Computed values

[r2SCAN on r2SCAN+rVV10 geometries] a-Al₃O₃N, one H2 molecule, at one cell's bottleneck, in a ring of 4 Al and 4 O atoms, centred 1.89 Å from the nearest atom of the undisturbed glass, closest contact H to O 1.96 Å (remark: not checked against measurements; a learned potential made the glass; bonds of the glass change; for the intact gas, which may also react with the glass): barrier to permeation (highest point of the easiest path through the glass, relative to the free gas) = 2.52 eV, barrier to diffusion (highest point of the easiest path through the glass, relative to the lowest site) = 2.07 eV
[HSE] Si₂ON₂ (Cmc2₁), sulfur atom occupying a nitrogen lattice site: distance from the S atom to its nearest neighbour, Si (charge +1) = 2.11 Å, displacement of the S atom from the lattice site (charge +1) = 0.70 Å, distance from the S atom to its nearest neighbour, Si (charge -1) = 2.04 Å, displacement of the S atom from the lattice site (charge -1) = 1.95 Å, distance from the S atom to its nearest neighbour, Si (charge -3) = 2.26 Å, displacement of the S atom from the lattice site (charge -3) = 2.09 Å